DFT results

Task: estimate the r2SCAN meta-GGA result for tetragonal TiRu2Ga2 in #139.
Answer: ρ 9.18 g/cm^3, energy relative to competing phases 5 meV atom⁻¹, E_coh 5.20 eV/atom and total density of states (TDOS) at E_F 0.02 per eV per atom

Task: estimate the r2SCAN meta-GGA result for monoclinic NdRuSi2(010) in #11.
Answer: vacuum work function 3.8 eV

Q: What does r2SCAN meta-GGA give for monoclinic CuTcO4 in #14?
A: The highest magnetic moment on any atom is 0.49 μ_B and the J_s is 0.00 T.

Q: What does r²SCAN+rVV10 give for orthorhombic SrLu2S4 in #62?
A: The bulk elastic modulus is 72 GPa.

Task: estimate the r2SCAN meta-GGA result for cubic NdNi4In(111) in #216 (nonmagnetic calculation).
Answer: E_surf 1.6 J/m2

Task: estimate the r2SCAN meta-GGA result for orthorhombic LiCa2Si3 in #69.
Answer: G-modulus 40 GPa and Young's modulus 95 GPa

Q: What does r2SCAN meta-GGA give for Li4Ca3Si2N6 in C2/m?
A: The formation energy per atom is -1.2 eV/atom.

Task: estimate the r²SCAN+rVV10 result for tetragonal Ba4TiBi4 in #114.
Answer: computed bandgap 1.1 eV

Task: estimate the r2SCAN meta-GGA result for monoclinic Sr5Hf2N6(001) in #12 (remark: perhaps lowered by a distortion).
Answer: E_surf 0.5 J/m2

Task: estimate the r2SCAN meta-GGA result for Sr2Ca3CdO6 in Fddd.
Answer: V/N 15 Å³/atom

Task: estimate the r2SCAN meta-GGA result for orthorhombic K2TaVN4(011) in #61.
Answer: E_surf 1.5 J/m2

Q: What does r2SCAN meta-GGA give for rhombohedral Pt2Nb4N3 in #166?
A: The V/N is 13 Å³/atom.